Q: What does r2SCAN+U give for Rb2KWF6 [Fm-3m, cubic]?
A: The mean Bader basin volume (Rb) is 28.2 Å³, the mean Bader basin volume (K) is 17.2 Å³, the mean Bader basin volume (W) is 13.5 Å³ and the mean Bader basin volume (F) is 16.9 Å³.

Q: What does r2SCAN give for TiPt4Zn2Ga [P4/mmm, tetragonal]?
A: The mean Bader basin volume (Ti) is 8.9 Å³, the mean Bader basin volume (Pt) is 19.2 Å³, the mean Bader basin volume (Zn) is 10.5 Å³ and the mean Bader basin volume (Ga) is 10.7 Å³.

Q: What does r2SCAN give for La2Ag5Zn12 [R-3m, rhombohedral]?
A: The mean Bader basin volume (La) is 22.8 Å³, the mean Bader basin volume (Ag) is 18.4 Å³ and the mean Bader basin volume (Zn) is 16.2 Å³.

Task: estimate the r2SCAN result for LaRuGe2Si [I4mm, tetragonal].
Answer: mean Bader basin volume (La) 21.2 Å³, mean Bader basin volume (Ru) 20.4 Å³, mean Bader basin volume (Ge) 18.4 Å³ and mean Bader basin volume (Si) 18.3 Å³

Q: What does r2SCAN give for La2RhPt6B [R-3m, rhombohedral]?
A: The mean Bader basin volume (La) is 20.3 Å³, the mean Bader basin volume (Rh) is 17.8 Å³, the mean Bader basin volume (Pt) is 20.3 Å³ and the mean Bader basin volume (B) is 5.2 Å³.

Task: estimate the r2SCAN result for Pd5Pt3 [I-4m2, tetragonal].
Answer: mean Bader basin volume (Pd) 14.2 Å³ and mean Bader basin volume (Pt) 16.4 Å³

Task: estimate the r2SCAN result for Sc2AlB2 [Cmmm].
Answer: mean Bader basin volume (Sc) 10.5 Å³, mean Bader basin volume (Al) 19.4 Å³ and mean Bader basin volume (B) 13.5 Å³

Task: estimate the r2SCAN result for SrBeGeO4 [I-4, tetragonal].
Answer: mean Bader basin volume (Sr) 17.4 Å³, mean Bader basin volume (Be) 1.4 Å³, mean Bader basin volume (Ge) 7.8 Å³ and mean Bader basin volume (O) 16.4 Å³

Q: What does r2SCAN give for FeB4 [Immm, orthorhombic]?
A: The mean Bader basin volume (Fe) is 8.0 Å³ and the mean Bader basin volume (B) is 7.0 Å³.

Q: What does r2SCAN+rVV10 give for Pr2(C2O4)3·6H2O [P21/c]?
A: The mean Bader basin volume (Pr) is 16.3 Å³, the mean Bader basin volume (H) is 1.8 Å³, the mean Bader basin volume (C) is 5.1 Å³ and the mean Bader basin volume (O) is 16.1 Å³.

Task: estimate the r2SCAN result for BaAl2Si2 [P-3m1].
Answer: mean Bader basin volume (Ba) 27.7 Å³, mean Bader basin volume (Al) 9.4 Å³ and mean Bader basin volume (Si) 37.4 Å³

Task: estimate the r2SCAN result for LiURuO6 [P-31c, trigonal].
Answer: mean Bader basin volume (Li) 2.9 Å³, mean Bader basin volume (U) 14.2 Å³, mean Bader basin volume (Ru) 9.7 Å³ and mean Bader basin volume (O) 12.6 Å³

Q: What does r2SCAN give for V6ReOs [P4/mmm, tetragonal]?
A: The mean Bader basin volume (V) is 10.4 Å³, the mean Bader basin volume (Re) is 21.8 Å³ and the mean Bader basin volume (Os) is 22.2 Å³.

Task: estimate the r2SCAN result for La2Zn15Ga2 [R-3m].
Answer: mean Bader basin volume (La) 22.1 Å³, mean Bader basin volume (Zn) 15.6 Å³ and mean Bader basin volume (Ga) 17.6 Å³

Q: What does r2SCAN give for HfMoMn [Imma, orthorhombic]?
A: The mean Bader basin volume (Hf) is 15.0 Å³, the mean Bader basin volume (Mo) is 19.6 Å³ and the mean Bader basin volume (Mn) is 14.9 Å³.

Task: estimate the r2SCAN result for ScFeRuSi2 [I-4m2].
Answer: mean Bader basin volume (Sc) 11.2 Å³, mean Bader basin volume (Fe) 12.4 Å³, mean Bader basin volume (Ru) 19.5 Å³ and mean Bader basin volume (Si) 15.9 Å³

Q: What does r2SCAN give for Ba3Ir4Ga4 [I-43m, cubic]?
A: The mean Bader basin volume (Ba) is 25.4 Å³, the mean Bader basin volume (Ir) is 24.3 Å³ and the mean Bader basin volume (Ga) is 18.1 Å³.

Task: estimate the r2SCAN+rVV10 result for C13H14CuN4O2S [P-1, triclinic].
Answer: mean Bader basin volume (Cu) 13.5 Å³, mean Bader basin volume (C) 9.4 Å³, mean Bader basin volume (O) 15.6 Å³, mean Bader basin volume (N) 12.3 Å³, mean Bader basin volume (H) 6.0 Å³ and mean Bader basin volume (S) 30.2 Å³

Q: What does r2SCAN give for Sr2MgGa4Sn3 [P-4m2]?
A: The mean Bader basin volume (Sr) is 21.8 Å³, the mean Bader basin volume (Mg) is 9.3 Å³, the mean Bader basin volume (Ga) is 27.3 Å³ and the mean Bader basin volume (Sn) is 31.6 Å³.

Q: What does r2SCAN+rVV10 give for Ba2InBiP [P2_1/m, monoclinic]?
A: The mean Bader basin volume (Ba) is 31.4 Å³, the mean Bader basin volume (In) is 31.9 Å³, the mean Bader basin volume (Bi) is 54.8 Å³ and the mean Bader basin volume (P) is 37.6 Å³.

Q: What does r2SCAN+rVV10 give for C13H13O5PW [P-1]?
A: The mean Bader basin volume (W) is 13.6 Å³, the mean Bader basin volume (H) is 6.9 Å³, the mean Bader basin volume (C) is 10.1 Å³, the mean Bader basin volume (P) is 14.9 Å³ and the mean Bader basin volume (O) is 18.9 Å³.

Task: estimate the r2SCAN result for Sc3Pt12Al [P4/mmm, tetragonal].
Answer: mean Bader basin volume (Sc) 9.1 Å³, mean Bader basin volume (Pt) 17.9 Å³ and mean Bader basin volume (Al) 5.3 Å³

Task: estimate the r2SCAN result for Mn2AlB2 [P4/mbm, tetragonal].
Answer: mean Bader basin volume (Mn) 10.4 Å³, mean Bader basin volume (Al) 4.1 Å³ and mean Bader basin volume (B) 9.5 Å³

Q: What does r2SCAN+U+rVV10 give for Fr2LiMoBr6 [Fm-3m]?
A: The mean Bader basin volume (Fr) is 39.9 Å³, the mean Bader basin volume (Li) is 4.1 Å³, the mean Bader basin volume (Mo) is 15.3 Å³ and the mean Bader basin volume (Br) is 35.8 Å³.